First-principles data

Task: estimate the r2SCAN result for Se on Si's site at the perfect 60° dislocation in Si (Fd-3m) (Burgers vector 1/2⟨110⟩, line along ⟨110⟩, glide plane (111), core structure: glide set, with a 5/7 ring and its core atoms paired along the line, one defect per 15.4 Å of line).
Answer: distance from Se to its nearest atom (in the bulk, charge +1) 2.54 Å, Löwdin charge of Se (in the bulk, charge +1) 0.04 e and Hirshfeld moment of Se (in the bulk, charge +1) 0.05 μB